Crystal  Space group  Case  Theory  Result
Li4Fe3GaO8  R-3m  -  r²SCAN+U  mass density 4.50 g/cc; formation energy with respect to competing phases 35 meV/atom
CaPd2As2  I4/mmm  -  DFT (r2SCAN)  mass density 7.07 g/cc; formation energy with respect to competing phases 10 meV/atom; E_coh per atom 4.00 eV/atom; electronic DOS g(E_F) 0.35 per eV per atom
NdInSb2  Cmcm  spin-restricted  r²SCAN+rVV10  mass density 6.89 g/cc; electronic DOS g(E_F) 0.227 per eV per atom
KCuBr2  Pa-3  spin-restricted  DFT (r2SCAN)  mass density 3.30 g/cc; E_coh per atom 2.98 eV/atom